We ran DFT-PBEsol on the Zr-Nb-Mo compound ZrNbMo<sub>4</sub> (P-3m1, no. 164) and found that its electronic density of states near the Fermi level (within about 0.2 eV) is 0.647 states/eV per atom, its Voigt–Reuss–Hill shear modulus is 75.96 GPa, its Hill Young's modulus E<sub>H</sub> is 204.4 GPa, its elastic stiffness constant C<sub>11</sub> is 324.3 GPa, its elastic stiffness constant C<sub>12</sub> is 160.9 GPa and its elastic stiffness constant C<sub>13</sub> is 188.6 GPa.

We ran v2-sregTM on the zirconium hafnium nitride ZrHfN<sub>2</sub> (Pmmn, no. 59) and found that its electronic density of states near the Fermi level (within about 0.2 eV) is 0.307 states/eV per atom.